At the r²SCAN+D3(BJ) level, ZrTi3Te8 (No. 166) (remark: doubtful) shows a density of electronic states g(E) within roughly 0.4 eV on either side of the Fermi level of 0.388 states/eV per atom.
At the WC level, Hf2TiZr6Ag3 (Cmmm) (+3% biaxial strain in the (001) plane, other dimensions held) shows a density of electronic states g(E) within roughly 0.4 eV on either side of the Fermi level of 0.959 states/eV per atom.
According to N12, LaYNi2 (No. 6) has a density of electronic states g(E) within roughly 0.4 eV on either side of the Fermi level of 0.820 states/eV per atom.
At the LDA (VWN) level, WSi5C6 (No. 156) shows a density of electronic states g(E) within roughly 0.4 eV on either side of the Fermi level of 0.180 states/eV per atom.
At the r2SCAN meta-GGA level, La4Au2Zn5Ag (No. 42) shows a density of electronic states g(E) within roughly 0.4 eV on either side of the Fermi level of 0.771 states/eV per atom and a highest Γ-point phonon frequency of the simulation cell of 175.7 cm^-1.
According to HSE06 hybrid DFT, Y8Si5C (No. 82) (+2.4% (001) biaxial strain) has a density of electronic states g(E) within roughly 0.4 eV on either side of the Fermi level of 0.269 states/eV per atom, an energy difference ΔE with respect to the unstrained lattice of 14.40 meV atom⁻¹ and an average in-plane normal stress (+ tensile, − compressive) of 3.889 GPa.
At the DFT-LDA level, SnTe (P3m1) shows a density of electronic states g(E) within roughly 0.4 eV on either side of the Fermi level of 0.143 states/eV per atom.
At the DFT (PBEsol) level, Pt3Cd2 (No. 12) shows a density of electronic states g(E) within roughly 0.4 eV on either side of the Fermi level of 0.562 states/eV per atom and a highest Γ-point phonon frequency of the simulation cell of 200.0 cm^-1.
According to DFT (PBEsol), La3Tl2Ga (No. 164) (remark: doubtful: it relaxed to a cell whose proportions differ from the given one's by over 8%) has a density of electronic states g(E) within roughly 0.4 eV on either side of the Fermi level of 0.854 states/eV per atom.
According to rMS-RPBEl, Ru4AlSn3 (No. 229) has a density of electronic states g(E) within roughly 0.4 eV on either side of the Fermi level of 0.247 states/eV per atom.
According to r²SCAN+SOC, HfTiZr2N (Pmmm) has a density of electronic states g(E) within roughly 0.4 eV on either side of the Fermi level of 0.862 states/eV per atom and a Hf2Zr2N–Ti2Zr2N mixing energy (P4/mmm endmembers as reference) of -2.495 meV atom⁻¹.
At the HSE06 hybrid DFT level, half-Heusler MgPtSb shows a density of electronic states g(E) within roughly 0.4 eV on either side of the Fermi level of 0.373 states/eV per atom and a highest Γ-point phonon frequency of the simulation cell of 247.4 cm^-1.
According to r2SCAN meta-GGA, TaV2C3 (P-6m2) has a density of electronic states g(E) within roughly 0.4 eV on either side of the Fermi level of 0.453 states/eV per atom, a spin polarization near the Fermi level of 12.99 % and a maximum site-projected spin moment of 0.780 μB.
At the PBEsol+D3(BJ) level, InBi (F-43m) shows a density of electronic states g(E) within roughly 0.4 eV on either side of the Fermi level of 0.139 states/eV per atom.
According to AM05, Ta2NbRu6Pt3 (No. 12) has a density of electronic states g(E) within roughly 0.4 eV on either side of the Fermi level of 0.754 states/eV per atom.
At the DFT-LDA level, In3NAsSb (Cm) shows a density of electronic states g(E) within roughly 0.4 eV on either side of the Fermi level of 0.190 states/eV per atom.